{"formula": "Cs2Os2OF10", "sg": "P2/c", "xc": "r²SCAN", "largest local spin moment inside an integration sphere [μB]": 1.18, "total energy of the lowest non-AM ordering minus that of the lowest AM ordering [meV per magnetic atom]": -0.2}
{"formula": "BiMnGeO5", "sg": "C2/c", "xc": "r²SCAN+U", "largest local spin moment inside an integration sphere [μB]": 3.33, "total energy of the lowest non-AM ordering minus that of the lowest AM ordering [meV per magnetic atom]": -11}
{"formula": "Pb2PaVO6", "sg": "P2_1/c", "xc": "r²SCAN", "largest local spin moment inside an integration sphere [μB]": 1.48, "mean spin splitting ⟨ΔEs⟩ of the filled bands (topmost 1 eV) [eV]": 0.007, "average spin splitting in the lowest 1 eV of unoccupied states [eV]": 0.009, "total energy of the lowest non-AM ordering minus that of the lowest AM ordering [meV per magnetic atom]": 0.8}
{"formula": "VP2O7", "sg": "C2/c", "xc": "r²SCAN+U", "largest local spin moment inside an integration sphere [μB]": 0.72}
{"formula": "MnCu6Zn", "sg": "P-6m2", "xc": "r²SCAN", "largest local spin moment inside an integration sphere [μB]": 3.94}
{"formula": "K2Li2PaS4", "sg": "C2/m", "xc": "r²SCAN", "largest local spin moment inside an integration sphere [μB]": 0.93}
{"formula": "YMoO3", "sg": "Pnma", "xc": "r²SCAN+U", "largest local spin moment inside an integration sphere [μB]": 1.67, "mean spin splitting ⟨ΔEs⟩ of the filled bands (topmost 1 eV) [eV]": 0.019, "average spin splitting in the lowest 1 eV of unoccupied states [eV]": 0.019, "total energy of the lowest non-AM ordering minus that of the lowest AM ordering [meV per magnetic atom]": 3.8}
{"formula": "CmVO4", "sg": "I41/amd", "xc": "r²SCAN", "largest local spin moment inside an integration sphere [μB]": 6.44}